Formula; Symmetry; Case; Method; Remark; Maximum zone-center phonon frequency (no LO-TO splitting) [cm^-1]
CsHgScCl₆; P312, #149; -; PBEsol; without LO-TO splitting; 299
Mg₄IrNiIn₂; P-6m2, #187; -; MACE-MPA-0 (machine-learned potential); without LO-TO splitting; 277
Na8Ba2Bi3Sb; Pm; -; PET-MAD-S 1.6 (machine-learned potential); without LO-TO splitting; 194
Hg₄MgSe₂Te₃; R3m, #160; -; MACE-MPA-0 (machine-learned potential); without LO-TO splitting; 226
calcium tetraborate; Cmcm, #63; -; SevenNet-0 (machine-learned potential); without LO-TO splitting; 1179
Fe₂Ir₄GaAl; P4/mmm, #123; -; PBEsol; without LO-TO splitting; 344
AuGaS₂; I-42d, #122; -; PBEsol; without LO-TO splitting; 346
Pb4ZnSe3Te2; R-3m; -; GFN1-xTB (tight binding); without LO-TO splitting; 181
Zr₂Ti₂S₇Se; Cm, #8; -; MACE-MPA-0 (machine-learned potential); without LO-TO splitting; 332
LiGaSe2; Ibam; -; PET-OMat-S+D3(BJ) (machine-learned potential); without LO-TO splitting; 329
MoIr3Ni2; C2/m; -; PBEsol; without LO-TO splitting; 264
NbAlMo₆; P4/mmm, #123; -; PET-OMat-S (machine-learned potential); without LO-TO splitting; 316
WCo3Al2; P4/mmm; -; EAM (force field); "doubtful: it relaxed to a cell whose proportions differ from the given one's by over 8%; without LO-TO splitting"; 291
IrIn₂; Fm-3m, #225; -; BEEF-vdW; without LO-TO splitting; 140
C₂H₂N₂S₂; Pbca, #61; at p = 3 GPa; HSE06+D3(BJ); "doubtful: the cells may differ in a second way, such as a distortion that only some of them made, so their differences needn't come from the stated change; without LO-TO splitting"; 3237
Sc₃Ga₂Al₂N₇; R3m, #160; -; PET-OMAD-S (machine-learned potential); without LO-TO splitting; 716